DFT results

Calculations on monoclinic HfNb2Sn (#11) with r²SCAN+SOC (remark: doubtful: it includes the strain energy of another functional's geometry) yield an energy of formation of -0.22 eV/atom.

Calculations on Mg5ZrTa3 (Imm2) with DFT (PBEsol) yield an energy of formation of 0.15 eV/atom.

With MACE-MPA-0 (machine-learned potential), we obtain for CsRbSrSe2O8 (R3m) an energy of formation of -1.68 eV/atom.

Calculations on monoclinic V6Mo (#12) with PET-MAD-S 1.6 (machine-learned potential) yield an energy of formation of -0.07 eV/atom.

With r2SCAN meta-GGA, we obtain for Ta3Ti2Ru7 (P-3m1) an energy of formation of -0.20 eV/atom.

Calculations on rhombohedral PdNiCu2 (#166) with DFT-LDA (remark: doubtful: it includes the strain energy of another functional's geometry) yield an energy of formation of 0.01 eV/atom.

Calculations on GaAl4N2P3 (I-4m2) with DFT (PBEsol) yield an energy of formation of -0.65 eV/atom.

Calculations on hexagonal Zr2Si (#189) with r²SCAN+SOC yield an energy of formation of -0.78 eV/atom. In the lab, Zr2Si (CuAl2 type, I4/mcm) shows a formation enthalpy of -50 kcal/mol (298 K).

Calculations on orthorhombic KAg3F6 (#65) with r2SCAN meta-GGA yield an energy of formation of -1.64 eV/atom.

Calculations on hexagonal LaFI2 (#194) with r²SCAN+D3(BJ) yield an energy of formation of -2.93 eV/atom.

Calculations on Nb2Co3Sn (P63/mmc) with r²SCAN+rVV10 yield an energy of formation of 0.00 eV/atom.

With r²SCAN+D3(BJ), we obtain for SbS2 (C2/m) an energy of formation of -0.33 eV/atom.

Calculations on Pd2NiF8 (C2/m) with WC (remark: not the ground state; doubtful: it includes the strain energy of another functional's geometry) yield an energy of formation of -1.38 eV/atom.

With r2SCAN meta-GGA, we obtain for orthorhombic SnSi4C (#44) an energy of formation of 0.36 eV/atom.

Calculations on monoclinic AuTlBr4 (#12) with r²SCAN+rVV10 yield an energy of formation of -0.67 eV/atom.

Calculations on rhombohedral MgYPt4Al2 (#166) with r²SCAN+D3(BJ)-ATM (remark: doubtful: it includes the strain energy of another functional's geometry) yield an energy of formation of -1.09 eV/atom.